Simulation summary

clean amorphous InGaZnO4, surface Ga atom (bonded to 4 O, and to C of the adsorbate; 0.9 Å below the adsorbate-free surface's top heavy atom) beside intact adsorbed MgCp2, coverage 0.86 per nm² by HSE06 ΔSCF on r²SCAN+rVV10 geometries (remark: its lab check passed, but had no case like this; one small patch, and a learned potential made the glass; partly dissociated, with a bond stretched by over 18%; its calibration, in a metal, may not carry over; at best metastable, as a reacted form is lower) → gallium 2p3/2 ionisation energy referred to the adsorbate-free surface's vacuum level after calibration against a single measured line 1122.96 eV